Sr2PtAgAl4 (Amm2) by r²SCAN -> mean Sr Bader volume 20.6 Å^3, mean Pt Bader volume 39.8 Å^3, mean Ag Bader volume 32.4 Å^3, mean Al Bader volume 17.6 Å^3
Ba₃SrMg₈ (R3m, no. 160) by r²SCAN -> mean Ba Bader volume 34.0 Å^3, mean Sr Bader volume 25.2 Å^3, mean Mg Bader volume 34.4 Å^3